* hexagonal gallium nitride, manganese–sulfur complex (Mn_Ga–S_N), charge 0, spin 5/2, about Cs symmetry, nucleus: Mn with 3 N at 2.02 to 2.03 Å and 1 S at 2.33 Å, part of the defect and with the most spin: DFT-HSE06 (remark: not checked against measurements) nuclear quadrupole coupling constant of ⁵⁵Mn 71.0 MHz, asymmetry of the EFG tensor 0.03